V3O5F in Pm was studied in r2SCAN+U, where its ΔH_f equals -2.6 eV per atom.

La2Pt4AuGa3 in P-4m2 was studied in r2SCAN, where its ΔH_f equals -1.0 eV per atom.

SrPtPoO6 in P312 was studied in r2SCAN, where its ΔH_f equals -1.4 eV per atom.

La3Pd4Zn4 in Immm was studied in r2SCAN, where its ΔH_f equals -0.7 eV per atom.